rMS-RPBEl run on (110)-oriented FeAl surface [Imma], film 9.6 angstroms in thickness finished: DOS within ~0.2 eV of E_F = 0.692 states/eV per atom, spin polarization near the Fermi level = -33.44 %, maximum spin magnetic moment on a single atom = 2.621 Bohr magnetons
PBEsol run on (001)-oriented Sc2TiNbGe2 surface [P-4m2], film 22.0 angstroms in thickness finished: DOS within ~0.2 eV of E_F = 0.767 states/eV per atom
HSE06+D3(BJ) run on HfZrTaS6 [P312], free-standing 2D crystal, 1L nanosheet finished: DOS within ~0.2 eV of E_F = 0.351 states/eV per atom
PBEsol run on CaNiSi2 [Cmcm], (001) surface, 5.8 Å film (remark: doubtful) finished: DOS within ~0.2 eV of E_F = 0.691 states/eV per atom